Relaxed structures from a DFT study of these cases:
- an O vacancy with added 2 H near the interface of amorphous HfO2 on amorphous SiO2
- an O vacancy near the interface of amorphous HfO2 on amorphous SiO2

They can include metastable forms and reference structures, such as a clean host or a free molecule. Learned potentials proposed many of the starting structures, and made any amorphous part.

A periodic cell (H2Hf40O149Si35, charge +4), relaxed in HSE06:
226
Lattice="11 0 0 0 11 0 0 0 24.3671" pbc="T T T"
Si 8.052 2.395 0.233
O 7.126 3.778 0.224
Hf 3.314 10.718 0.265
O 0.846 8.674 0.391
O 1.302 3.271 0.528
O 7.072 1.266 0.924
Hf 4.432 7.583 0.902
O 9.376 2.853 1.082
Hf 10.76 4.666 1.058
O 8.908 5.809 1.12
O 6.356 8.012 1.209
Hf 10.843 10.255 1.195
O 9.114 8.713 1.332
O 1.627 0.238 1.365
Hf 7.339 10.057 1.453
O 9.159 0.181 1.932
O 4.004 0.828 1.895
O 3.419 9.201 1.917
Hf 2.311 2.144 2.047
O 0.66 5.966 2.289
O 4.236 3.292 2.417
O 3.519 6.645 2.466
Hf 5.737 1.894 2.573
Hf 7.901 4.91 2.611
O 0.272 9.054 2.893
O 5.918 10.744 2.858
O 0.325 1.736 3.01
O 7.469 2.959 2.959
Hf 9.327 1.908 3.09
O 9.81 4.216 3.132
Hf 1.774 7.649 3.191
O 7.695 9.16 3.27
O 1.817 3.698 3.352
O 6.002 5.312 3.43
Hf 9.44 8.222 3.372
Hf 3.76 10.447 3.496
Hf 3.914 4.936 3.603
O 8.298 6.486 3.871
O 2.74 1.134 4.072
Hf 0.334 5.074 4.276
O 8.32 0.583 4.354
O 5.522 1.627 4.512
O 10.976 7.137 4.48
O 2.791 8.791 4.498
O 2.209 6.026 4.596
Hf 6.795 10.11 4.785
Hf 1.127 2.098 4.92
O 4.799 10.148 5.138
O 9.928 2.435 5.228
Hf 6.664 6.211 5.212
O 9.336 8.971 5.306
O 3.812 3.839 5.35
O 6.271 8.193 5.404
O 0.272 0.263 5.455
O 4.606 6.244 5.507
O 1.191 3.951 5.783
O 7.435 4.498 5.915
Hf 4.349 1.983 6.021
O 10.1 5.351 5.994
Hf 9.254 0.5 6.121
Hf 4.284 8.331 6.116
Hf 10.027 7.388 6.313
Hf 2.71 5.222 6.513
O 2.307 1.599 6.643
Hf 9.034 3.71 6.646
O 7.405 10.709 6.648
Hf 1.118 10.228 6.909
O 8.148 6.902 7.01
O 2.986 9.702 7.067
O 0.603 8.247 7.25
O 4.872 0.491 7.352
O 8.43 1.895 7.357
O 5.654 2.788 7.371
O 3.227 7.004 7.481
O 10.221 10.524 7.696
O 5.153 8.753 7.943
O 3.16 3.822 7.997
O 1.099 5.672 7.98
Hf 6.698 0.98 8.124
O 0.018 3.074 8.107
Hf 1.799 2.253 8.533
O 1.563 0.159 8.71
O 8.714 4.301 8.678
O 5.759 5.62 8.674
Hf 7.77 6.214 8.806
Hf 3.801 10.508 8.796
Hf 1.74 7.397 8.923
Hf 4.927 3.786 8.97
Hf 10.846 4.716 9.283
O 3.641 1.657 9.435
Hf 4.864 7.479 9.401
O 8.276 10.923 9.418
O 9.654 6.514 9.526
O 3.161 8.695 9.598
O 5.737 10.847 9.639
O 6.463 2.555 9.739
O 7.052 7.831 9.71
Hf 10.308 10.542 9.663
O 0.344 8.746 9.889
O 3.372 6.18 10.011
O 1.429 3.571 10.319
Hf 7.099 9.719 10.514
O 10.829 1.17 10.567
O 0.919 6.165 10.589
Hf 8.029 3.38 10.665
O 4.118 3.763 10.948
O 7.295 5.181 10.927
O 9.938 3.903 11.009
Hf 10.412 7.487 11.185
O 5.227 8.574 11.188
O 9.308 9.332 11.231
O 3.674 10.728 11.264
Hf 4.118 1.741 11.414
Hf 2.599 5.085 11.431
H 7.697 5.804 11.578
Hf 0.248 2.603 11.828
H 9.031 9.809 12.036
Si 4.202 9.452 12.082
O 7.434 10.665 12.23
O 2.33 1.942 12.334
O 8.151 2.232 12.269
O 8.786 6.784 12.383
O 5.649 1.618 12.602
O 0.461 7.597 12.844
Si 7.153 1.105 12.912
O 3.016 8.671 12.911
O 3.428 5.872 13.04
O 0.864 4.28 13.071
O 5.115 9.927 13.367
O 0.207 1.606 13.575
Si 1.769 1.375 13.79
Si 8.87 6.553 13.94
O 2.169 10.847 13.999
O 5.301 7.424 14.232
O 9.524 4.886 14.285
Si 4.329 6.079 14.342
Si 2.52 9.343 14.286
Si 0.369 7.503 14.434
O 7.406 0.937 14.504
Si 0.262 4.624 14.528
O 5.118 4.677 14.586
Si 5.407 8.974 14.628
O 7.582 6.11 14.803
O 9.765 7.617 14.751
O 2.591 2.23 14.853
O 0.8 6.059 14.995
O 1.327 8.63 15.067
O 6.744 9.492 15.347
O 3.838 9.312 15.444
Si 8.243 4.797 15.517
O 3.53 6.364 15.732
Si 7.517 10.932 15.745
O 0.327 3.617 15.753
O 7.132 3.691 15.811
Si 5.502 3.899 15.961
O 4.773 2.476 16.186
Si 3.239 2 16.313
O 9.044 10.888 16.287
O 3.041 0.441 16.692
O 9.185 5.069 16.743
O 0.182 1.309 16.924
O 6.696 0.425 17.035
Si 3.466 9.954 17.043
Si 0.707 2.836 17.135
O 5.044 4.825 17.212
Si 4.215 6.224 17.203
O 2.32 2.864 17.316
O 5.3 7.419 17.399
Si 9.848 0.6 17.524
O 2.46 8.967 17.767
O 4.766 9.958 17.89
O 7.555 6.507 18.12
Si 8.881 5.649 18.227
Si 6.227 10.468 18.238
O 9.047 1.802 18.31
O 3.105 6.445 18.344
O 7.076 9.096 18.416
O 0.043 3.444 18.472
Si 6.469 7.591 18.526
O 10.108 6.596 18.576
O 10.193 10.498 18.64
Si 2.616 7.865 18.988
O 8.658 4.343 19.128
Si 9.631 3.054 19.186
O 6.092 0.313 19.561
O 1.175 7.738 19.6
Si 10.69 7.27 19.909
O 5.952 7.236 20.009
O 3.632 8.351 20.155
Si 9.875 10.183 20.202
O 9.856 8.579 20.359
O 8.442 10.77 20.648
Si 7.052 0.568 20.808
O 9.749 2.755 20.78
O 7.246 2.155 20.879
O 10.638 6.127 21.052
Si 4.76 7.583 21.051
O 0.025 10.885 21.104
Si 8.427 2.853 21.718
O 4.074 6.256 21.665
O 6.258 0.066 22.107
O 7.965 4.335 22.142
O 5.422 8.551 22.19
O 1.13 1.869 22.536
O 1.215 7.519 22.459
Si 0.556 0.341 22.55
Si 10.869 6.57 22.589
O 5.333 4.207 22.709
O 2.744 4.082 22.762
Si 4.003 5.134 22.852
O 1.855 10.294 22.907
Si 6.118 9.763 23.011
O 8.552 2.025 23.113
O 9.616 7.439 23.061
Si 6.789 4.663 23.212
Si 1.719 8.669 23.431
Si 2.084 2.791 23.481
O 6.827 6.21 23.548
O 0.058 5.358 23.633
O 10.548 0.04 23.743
O 7.538 9.38 23.712
O 3.279 8.611 23.857
O 3.142 1.761 24.166
O 4.033 5.933 24.251
Hf 8.168 7.442 24.324
O 5.287 10.213 24.347

A periodic cell (H2Hf40O149Si35, charge +2), relaxed in HSE06:
226
Lattice="11 0 0 0 11 0 0 0 24.3671" pbc="T T T"
O 7.017 3.698 0.086
Hf 8.055 7.355 0.137
Si 7.984 2.391 0.198
Hf 3.282 10.762 0.234
O 0.779 8.708 0.478
O 1.207 3.271 0.561
O 7.025 1.264 0.939
Hf 4.357 7.63 0.888
O 9.303 2.823 1.084
Hf 10.628 4.638 1.134
O 6.274 8.014 1.25
O 1.593 0.27 1.28
Hf 10.797 10.328 1.27
O 9.053 8.729 1.388
O 8.751 5.821 1.466
Hf 7.27 10.078 1.473
O 3.972 0.885 1.875
O 3.381 9.266 1.89
O 9.054 0.154 1.97
Hf 2.227 2.111 2.066
O 0.678 5.896 2.28
O 4.209 3.387 2.497
O 3.49 6.713 2.464
Hf 5.669 1.955 2.661
O 0.235 9.132 2.945
O 5.842 10.79 2.908
O 0.207 1.527 2.99
O 7.395 3.015 2.973
Hf 9.262 1.892 3.086
O 9.854 4.137 3.23
Hf 7.939 4.963 3.167
Hf 1.688 7.66 3.191
O 7.587 9.171 3.298
O 1.609 3.526 3.401
Hf 9.383 8.319 3.411
Hf 3.717 10.467 3.497
Hf 4.044 5.085 3.639
O 6.023 5.511 3.611
O 2.563 1.032 3.941
Hf 0.435 5.029 4.296
O 8.378 6.679 4.299
O 8.205 0.62 4.378
O 10.966 7.137 4.402
O 2.761 8.774 4.477
O 5.38 1.68 4.605
O 2.25 6.009 4.582
Hf 6.688 10.13 4.812
Hf 1.113 2.018 4.96
O 9.974 2.336 5.216
O 4.7 10.158 5.19
O 3.9 3.908 5.305
O 9.319 9.104 5.322
O 7.67 4.427 5.434
O 6.202 8.203 5.431
O 4.566 6.282 5.588
Hf 6.631 6.262 5.616
O 0.268 0.213 5.701
O 1.296 3.901 5.811
O 10.215 5.309 5.988
Hf 9.193 0.417 6.107
Hf 4.167 8.343 6.095
Hf 9.869 7.315 6.195
Hf 4.449 2.212 6.275
O 2.428 1.647 6.61
Hf 9.114 3.665 6.555
Hf 2.794 5.179 6.554
O 7.321 10.688 6.671
O 8.116 6.746 7.067
O 0.438 8.105 7.168
Hf 0.834 10.13 7.217
O 8.445 1.869 7.336
O 4.831 0.553 7.439
O 3.182 7.022 7.424
O 2.736 9.62 7.364
O 5.9 2.88 7.565
O 9.839 10.358 7.815
O 5.096 8.742 7.855
O 3.443 3.745 7.957
O 1.258 5.611 8.002
O 0.115 3.093 8.056
Hf 6.685 0.954 8.158
O 5.911 5.788 8.21
Hf 1.903 2.3 8.455
O 8.99 4.332 8.461
O 0.975 0.466 8.763
Hf 1.743 7.516 8.763
Hf 3.942 10.353 8.897
Hf 7.878 6.019 8.985
Hf 5.249 4.016 9.234
Hf 10.936 4.737 9.202
O 9.836 6.541 9.412
Hf 5.06 7.448 9.353
O 3.388 1.303 9.474
O 5.898 10.498 9.486
O 8.158 0.528 9.703
O 3.295 8.479 9.711
O 0.507 9.004 9.651
Hf 10.168 10.822 9.703
O 7.119 7.716 9.752
O 6.094 2.161 10.035
O 3.982 5.832 9.983
O 7.085 4.471 10.152
O 1.396 3.627 10.337
O 1.193 6.35 10.488
Hf 8.126 2.619 10.552
O 10.161 1.644 10.664
Hf 7.222 9.627 10.683
O 9.261 9.349 10.811
O 4.05 3.615 10.951
Hf 10.507 7.72 10.994
O 9.762 4.078 11.14
Hf 4.239 1.653 11.331
Hf 2.719 5.122 11.335
O 5.396 8.466 11.278
O 3.88 10.585 11.252
H 9.468 4.855 11.664
Hf 0.317 2.702 11.917
O 9.107 6.665 12.111
Si 4.325 9.323 12.139
O 2.329 1.818 12.219
O 7.239 10.706 12.28
O 7.87 2.237 12.398
O 0.462 7.948 12.691
O 5.418 1.544 12.889
O 3.09 8.556 12.91
O 3.433 5.841 13.015
Si 6.942 1.07 13.083
O 0.879 4.273 13.078
H 7.392 8.175 13.134
O 0.282 1.551 13.541
Si 8.418 7.186 13.487
O 5.144 9.81 13.474
Si 1.852 1.276 13.71
O 2.201 10.738 13.927
Si 0.115 7.638 14.226
Si 2.464 9.216 14.241
O 9.555 4.135 14.304
O 7.734 5.97 14.313
Si 4.274 5.997 14.367
O 5.28 7.315 14.371
O 9.532 7.952 14.427
Si 0.132 4.57 14.513
O 7.319 0.856 14.635
O 5.052 4.601 14.585
O 0.357 6.142 14.741
Si 5.372 8.869 14.746
O 2.664 2.134 14.787
O 1.23 8.556 15.007
Si 8.346 4.767 15.208
O 3.756 9.184 15.467
O 6.667 9.42 15.525
O 3.427 6.255 15.741
O 0.623 3.8 15.83
O 7.159 3.791 15.755
Si 7.482 10.853 15.863
Si 5.544 3.869 15.95
O 4.836 2.421 16.178
Si 3.299 1.928 16.258
O 9.037 10.828 16.325
O 9.133 5.354 16.48
O 3.036 0.369 16.622
O 0.17 1.358 16.824
Si 3.396 9.879 17.02
Si 0.799 2.845 17.115
O 6.721 0.372 17.183
O 5.014 4.774 17.204
Si 4.145 6.146 17.203
O 2.408 2.745 17.324
O 5.213 7.361 17.418
Si 9.882 0.611 17.486
O 2.376 8.925 17.779
O 4.698 9.911 17.869
Si 8.864 5.699 18.024
O 7.507 6.508 18.126
O 9.07 1.793 18.27
Si 6.134 10.406 18.318
O 3.039 6.389 18.351
O 0.112 3.4 18.472
O 10.075 6.6 18.547
O 6.964 9.033 18.524
Si 6.38 7.519 18.556
O 10.285 10.543 18.629
O 8.679 4.336 18.852
Si 2.553 7.815 18.988
Si 9.642 3.076 19.097
O 5.931 0.226 19.656
O 1.142 7.648 19.663
Si 10.619 7.248 19.909
O 5.852 7.123 20.029
O 3.588 8.349 20.123
Si 9.855 10.204 20.158
O 9.833 8.602 20.317
O 8.387 10.767 20.516
O 9.666 2.843 20.707
Si 7.004 0.536 20.802
O 7.189 2.122 20.843
O 10.487 6.157 21.098
Si 4.679 7.572 21.053
O 10.923 10.918 21.142
Si 8.356 2.874 21.664
O 3.917 6.302 21.691
O 7.828 4.347 22.037
O 6.325 0.039 22.165
O 5.372 8.551 22.169
Si 0.447 0.356 22.596
O 1.016 1.887 22.577
O 1.05 7.521 22.555
O 5.207 4.255 22.652
Si 10.69 6.582 22.651
O 2.611 4.125 22.791
Si 3.882 5.167 22.866
O 1.741 10.301 22.926
Si 6.105 9.719 23.028
O 8.539 2.062 23.069
Si 6.686 4.646 23.157
O 9.446 7.437 23.154
Si 1.982 2.814 23.508
Si 1.603 8.687 23.486
O 6.769 6.176 23.574
O 10.831 5.349 23.695
O 10.445 0.045 23.792
O 3.183 8.633 23.84
O 7.483 9.311 23.777
O 3.089 1.797 24.123
O 3.948 5.959 24.264
O 5.237 10.183 24.338

A periodic cell (H2Hf40O149Si35, charge +1, net moment 1 μB), relaxed in HSE06:
226
Lattice="11 0 0 0 11 0 0 0 24.3671" pbc="T T T"
O 7.014 3.678 0.066
Si 7.976 2.367 0.189
Hf 8.042 7.33 0.158
Hf 3.293 10.759 0.214
O 0.779 8.741 0.528
O 1.209 3.252 0.551
O 7.008 1.246 0.918
Hf 4.336 7.62 0.881
O 9.289 2.792 1.082
Hf 10.601 4.599 1.14
O 6.254 7.989 1.236
O 1.621 0.276 1.261
O 9.028 8.706 1.4
Hf 10.807 10.388 1.35
O 8.729 5.798 1.487
Hf 7.252 10.061 1.474
O 3.975 0.885 1.858
O 3.41 9.274 1.864
O 9.003 0.131 1.984
Hf 2.229 2.103 2.065
O 0.654 5.857 2.27
O 3.462 6.705 2.448
O 4.162 3.381 2.501
Hf 5.643 1.947 2.668
O 0.149 1.402 2.946
O 5.836 10.787 2.91
O 7.369 3 2.97
O 0.207 9.126 2.972
Hf 9.225 1.862 3.11
O 9.826 4.098 3.229
Hf 7.922 4.944 3.209
Hf 1.648 7.63 3.192
O 7.547 9.135 3.299
O 1.511 3.456 3.388
Hf 9.351 8.301 3.417
Hf 3.711 10.452 3.487
Hf 4.033 5.093 3.648
O 6.008 5.499 3.626
O 2.531 1.006 3.916
Hf 0.401 4.991 4.298
O 8.36 6.664 4.325
O 8.18 0.592 4.396
O 10.932 7.104 4.385
O 2.75 8.752 4.441
O 5.329 1.679 4.596
O 2.216 5.982 4.556
Hf 6.674 10.096 4.826
Hf 1.089 1.968 4.971
O 9.956 2.306 5.215
O 4.687 10.133 5.177
O 3.864 3.9 5.287
O 9.289 9.085 5.327
O 7.67 4.409 5.445
O 6.183 8.17 5.452
O 4.529 6.266 5.578
O 0.248 0.17 5.705
Hf 6.595 6.232 5.662
O 1.272 3.88 5.789
O 10.192 5.28 6
Hf 9.174 0.374 6.138
Hf 4.133 8.332 6.102
Hf 9.835 7.28 6.191
Hf 4.418 2.217 6.287
O 2.405 1.664 6.591
Hf 9.112 3.624 6.597
Hf 2.749 5.157 6.552
O 7.291 10.659 6.683
O 8.092 6.731 7.079
O 0.418 8.025 7.151
Hf 0.78 10.055 7.226
O 8.414 1.84 7.34
O 2.718 9.623 7.311
O 4.802 0.544 7.418
O 3.114 7.011 7.384
O 5.874 2.886 7.557
O 9.826 10.344 7.833
O 3.419 3.732 7.936
O 5.055 8.719 7.864
O 0.05 3.101 7.983
O 1.236 5.547 8.028
Hf 6.647 0.94 8.17
O 5.875 5.801 8.181
Hf 1.838 2.283 8.461
O 8.898 4.29 8.511
O 0.968 0.457 8.685
Hf 1.718 7.447 8.785
Hf 3.88 10.351 8.876
Hf 7.843 6.045 9.002
Hf 5.184 4.035 9.22
Hf 10.873 4.699 9.219
O 9.81 6.529 9.398
Hf 5.017 7.446 9.383
O 3.363 1.31 9.454
O 5.811 10.516 9.499
O 0.513 8.947 9.593
O 8.087 0.427 9.686
O 7.097 7.748 9.736
O 3.257 8.471 9.693
Hf 10.169 10.91 9.752
O 6.077 2.203 10.002
O 3.904 5.828 9.975
O 6.984 4.57 10.201
O 1.349 3.572 10.282
O 9.931 1.84 10.426
Hf 8.037 2.75 10.547
O 1.147 6.302 10.511
Hf 7.232 9.676 10.636
O 9.274 9.38 10.81
O 4.007 3.605 10.937
Hf 10.491 7.75 10.97
O 9.741 4.128 11.156
O 3.824 10.574 11.249
Hf 4.187 1.634 11.328
O 5.363 8.457 11.273
Hf 2.638 5.058 11.369
H 9.512 4.902 11.711
Hf 0.247 2.534 11.801
O 9.089 6.698 12.101
Si 4.3 9.32 12.127
O 2.358 1.814 12.255
O 7.237 10.693 12.279
O 7.855 2.249 12.39
O 0.447 7.981 12.668
O 5.409 1.532 12.857
O 3.074 8.552 12.913
O 0.942 4.175 12.98
O 3.416 5.826 13.009
Si 6.936 1.07 13.056
H 7.398 8.19 13.191
O 0.245 1.54 13.535
Si 8.419 7.185 13.494
O 5.123 9.813 13.461
Si 1.817 1.271 13.708
O 2.15 10.728 13.971
Si 0.129 7.596 14.189
Si 2.439 9.206 14.238
O 9.572 4.117 14.252
O 7.741 5.947 14.299
Si 4.27 5.989 14.349
Si 0.174 4.5 14.398
O 5.269 7.312 14.358
O 9.554 7.897 14.453
O 7.307 0.856 14.619
O 5.064 4.6 14.567
O 0.403 6.077 14.612
Si 5.358 8.868 14.725
O 2.634 2.111 14.802
O 1.237 8.492 15.007
Si 8.374 4.742 15.173
O 3.747 9.18 15.463
O 6.649 9.42 15.513
O 7.176 3.772 15.727
O 3.435 6.236 15.735
O 0.626 3.773 15.765
Si 7.464 10.853 15.844
Si 5.56 3.861 15.925
O 4.829 2.423 16.163
Si 3.292 1.925 16.257
O 9.016 10.816 16.326
O 9.152 5.328 16.456
O 3.051 0.369 16.656
O 0.156 1.35 16.805
Si 3.396 9.868 17.015
Si 0.787 2.843 17.069
O 6.698 0.37 17.166
O 5.042 4.765 17.189
Si 4.165 6.131 17.187
O 2.392 2.747 17.317
O 5.232 7.346 17.403
Si 9.874 0.603 17.475
O 2.374 8.913 17.777
O 4.699 9.873 17.866
Si 8.879 5.686 17.995
O 7.541 6.526 18.101
O 9.055 1.782 18.256
O 3.061 6.376 18.34
Si 6.128 10.397 18.302
O 0.086 3.406 18.42
O 10.101 6.563 18.544
Si 6.396 7.515 18.539
O 6.973 9.033 18.513
O 10.295 10.551 18.629
O 8.659 4.329 18.828
Si 2.564 7.797 18.978
Si 9.628 3.073 19.069
O 5.922 0.219 19.64
O 1.161 7.614 19.668
Si 10.633 7.225 19.904
O 5.868 7.112 20.011
O 3.601 8.335 20.109
Si 9.853 10.191 20.152
O 9.848 8.587 20.289
O 8.374 10.738 20.488
O 9.659 2.842 20.681
Si 6.999 0.517 20.786
O 7.192 2.101 20.829
Si 4.69 7.554 21.038
O 10.49 6.149 21.105
O 10.884 10.904 21.174
Si 8.355 2.862 21.65
O 3.924 6.281 21.666
O 7.815 4.332 22.016
O 6.329 0.013 22.147
O 5.377 8.529 22.158
Si 0.42 0.346 22.626
O 0.995 1.876 22.576
O 5.199 4.238 22.642
O 1.02 7.516 22.601
Si 10.667 6.566 22.665
O 2.6 4.114 22.77
Si 3.874 5.153 22.85
O 1.716 10.291 22.933
Si 6.112 9.696 23.019
O 8.542 2.053 23.054
Si 6.679 4.629 23.146
O 9.416 7.416 23.153
Si 1.979 2.8 23.495
Si 1.576 8.69 23.522
O 6.763 6.157 23.566
O 10.796 5.324 23.699
O 10.44 0.051 23.841
O 3.166 8.625 23.831
O 7.483 9.288 23.773
O 3.102 1.784 24.078
O 3.931 5.949 24.243
O 5.24 10.169 24.319

A periodic cell (H2Hf40O149Si35, charge +1, net moment 1 μB), relaxed in HSE06:
226
Lattice="11 0 0 0 11 0 0 0 24.3671" pbc="T T T"
O 7.01 3.689 0.084
Hf 8.027 7.357 0.125
Si 7.97 2.376 0.184
Hf 3.298 10.756 0.218
O 0.779 8.721 0.505
O 1.19 3.268 0.553
O 7.012 1.255 0.928
Hf 4.329 7.601 0.889
O 9.29 2.811 1.065
Hf 10.598 4.626 1.119
O 6.241 8.017 1.22
O 1.62 0.251 1.277
Hf 10.809 10.358 1.313
O 9.025 8.714 1.382
O 8.726 5.821 1.451
Hf 7.255 10.081 1.466
O 3.97 0.884 1.864
O 3.416 9.266 1.868
O 9.028 0.14 1.953
Hf 2.218 2.099 2.054
O 0.652 5.87 2.273
O 4.17 3.373 2.514
O 3.445 6.7 2.468
Hf 5.644 1.946 2.68
O 0.182 1.463 2.921
O 5.817 10.787 2.909
O 7.372 3 2.955
O 0.204 9.112 2.955
Hf 9.246 1.877 3.069
Hf 7.901 4.948 3.144
O 9.817 4.126 3.203
Hf 1.641 7.628 3.204
O 7.551 9.157 3.29
O 1.56 3.488 3.404
Hf 9.339 8.289 3.385
Hf 3.702 10.453 3.485
O 5.979 5.499 3.582
Hf 3.997 5.075 3.659
O 2.548 1.019 3.918
O 8.18 0.593 4.337
Hf 0.393 4.991 4.295
O 8.331 6.664 4.269
O 10.919 7.104 4.388
O 2.731 8.76 4.466
O 5.356 1.675 4.62
O 2.197 5.979 4.59
Hf 6.656 10.123 4.815
Hf 1.108 1.985 4.963
O 9.985 2.319 5.154
O 4.665 10.16 5.196
O 3.866 3.884 5.324
O 9.295 9.077 5.293
O 7.633 4.42 5.386
O 6.155 8.195 5.418
O 4.512 6.281 5.549
O 0.272 0.165 5.631
Hf 6.571 6.25 5.573
O 1.249 3.875 5.816
O 10.174 5.293 5.982
Hf 9.193 0.353 6.051
Hf 4.131 8.347 6.109
Hf 9.831 7.295 6.181
Hf 4.425 2.186 6.308
Hf 9.064 3.628 6.504
O 2.404 1.628 6.61
Hf 2.733 5.128 6.577
O 7.298 10.66 6.663
O 8.051 6.742 7.023
O 8.373 1.843 7.135
Hf 0.833 10.064 7.145
O 0.435 8.024 7.152
O 2.769 9.657 7.336
O 3.145 6.987 7.422
O 4.852 0.552 7.503
O 5.888 2.873 7.573
O 9.83 10.303 7.722
O 5.077 8.696 7.883
O 3.396 3.659 7.955
O 1.222 5.51 8.043
O 0.033 3 8.063
O 5.783 5.728 8.148
Hf 6.745 0.988 8.167
O 8.841 4.249 8.418
Hf 1.833 2.206 8.505
O 0.923 0.387 8.65
Hf 1.705 7.4 8.783
Hf 7.757 5.962 8.896
Hf 4.008 10.31 8.914
Hf 5.102 3.974 9.242
Hf 10.818 4.605 9.244
Hf 4.919 7.336 9.341
O 9.701 6.425 9.433
O 3.307 1.2 9.55
O 6.07 10.451 9.492
O 8.402 1.031 9.613
O 0.442 8.897 9.622
O 3.218 8.47 9.673
Hf 10.125 10.785 9.679
O 6.971 7.565 9.773
O 3.775 5.779 9.947
O 5.963 2.166 10.036
O 6.912 4.553 10.184
O 1.366 3.545 10.311
O 1.071 6.291 10.509
Hf 7.961 2.805 10.578
O 9.083 9.243 10.601
Hf 7.069 9.391 10.817
O 9.78 3.736 10.938
Hf 10.438 7.698 10.874
O 3.987 3.605 11.002
O 10.805 0.967 11.05
O 5.233 8.296 11.304
O 4.02 10.533 11.341
Hf 4.174 1.624 11.414
Hf 2.582 5.039 11.431
Hf 0.246 2.626 11.916
H 9.096 5.537 12.214
O 8.984 6.499 12.183
O 7.33 10.749 12.187
Si 4.31 9.245 12.271
O 2.349 1.888 12.354
O 7.861 2.29 12.426
H 7.503 8.151 12.518
O 0.27 7.981 12.598
O 5.437 1.479 12.903
O 0.936 4.378 12.985
O 3.422 5.833 13.036
O 3.012 8.666 13.042
Si 6.986 1.064 13.057
Si 8.206 7.223 13.54
O 5.378 9.565 13.488
Si 1.813 1.393 13.841
O 0.29 1.879 13.768
O 1.931 10.815 13.926
Si 10.968 7.699 14.144
O 9.561 4.147 14.256
O 7.67 5.892 14.285
O 9.371 8.021 14.332
Si 0.15 4.606 14.423
Si 4.231 5.939 14.415
Si 6.181 8.52 14.415
Si 2.316 9.336 14.361
O 5.286 7.195 14.461
O 7.401 0.822 14.596
O 4.986 4.521 14.634
O 0.21 6.198 14.628
O 2.755 2.097 14.921
O 0.994 8.631 14.952
Si 8.352 4.728 15.198
O 7.008 9.359 15.519
O 3.392 9.366 15.56
O 7.165 3.77 15.764
O 0.659 3.941 15.796
O 3.393 6.22 15.786
Si 7.647 10.857 15.84
Si 5.55 3.859 16.008
O 4.884 2.415 16.334
O 9.203 10.937 16.286
Si 3.325 1.987 16.426
O 9.12 5.367 16.455
O 0.262 1.507 16.849
O 2.991 0.523 16.992
Si 0.843 3.018 17.109
Si 3.326 9.96 17.061
O 6.852 0.333 17.151
O 5.049 4.809 17.239
Si 4.152 6.171 17.23
O 2.444 2.977 17.357
Si 9.992 0.712 17.479
O 5.238 7.355 17.453
O 4.758 9.887 17.707
Si 8.89 5.732 18.004
O 2.362 9.046 17.965
O 7.563 6.577 18.127
Si 6.142 10.401 18.244
O 9.13 1.861 18.258
O 3.054 6.446 18.381
O 0.111 3.55 18.459
O 10.138 6.598 18.515
Si 6.392 7.53 18.581
O 6.959 9.044 18.582
O 10.376 10.631 18.619
O 8.667 4.385 18.852
Si 9.663 3.151 19.092
Si 2.576 7.86 19.053
O 5.922 0.269 19.562
O 1.183 7.612 19.754
Si 10.64 7.257 19.89
O 5.884 7.094 20.056
Si 9.876 10.233 20.111
O 3.631 8.363 20.188
O 9.85 8.628 20.235
O 8.398 10.793 20.425
Si 6.999 0.535 20.714
O 9.667 2.886 20.701
O 7.191 2.12 20.812
O 10.444 6.181 21.089
Si 4.713 7.547 21.079
O 10.899 10.911 21.166
Si 8.346 2.872 21.645
O 3.932 6.278 21.7
O 7.804 4.338 22.029
O 6.338 10.993 22.071
O 5.402 8.504 22.214
Si 0.435 0.346 22.612
O 1.003 1.877 22.575
Si 10.657 6.587 22.643
O 1.024 7.514 22.585
O 5.19 4.221 22.665
O 2.591 4.114 22.775
Si 3.87 5.143 22.867
O 1.732 10.291 22.933
O 8.522 2.055 23.05
Si 6.121 9.724 23.004
O 9.416 7.448 23.142
Si 6.669 4.629 23.156
Si 1.966 2.808 23.503
Si 1.589 8.682 23.506
O 6.746 6.159 23.573
O 10.787 5.344 23.68
O 10.449 0.049 23.823
O 3.176 8.617 23.839
O 7.489 9.33 23.777
O 3.077 1.798 24.119
O 3.919 5.923 24.273
O 5.248 10.238 24.289
